[DFT (PBE)] trigonal Pb3S2Se in P-3m1, Sb_Pb (next to 6 S), 1 out of 12: theoretical gap between filled and empty levels = 0.000 eV
[DFT (PBE)] rhombohedral ZrTaC2 (10-10) surface in R-3m, slab thickness = 4.7 Å: density of states within about 0.2 eV of the Fermi level = 0.659 states/eV per atom
[DFT-LDA] schiavinatoite (BNbO4): formation energy = -3.00 eV per atom
[DFT (PBEsol)] rhombohedral YTeF (11-20) surface in R-3m, slab thickness = 8.2 Å: mean distance to the nearest neighbour = 2.555 Å, distance between the film's outermost nuclei = 6.826 Å, shortest distance between two atoms = 2.169 Å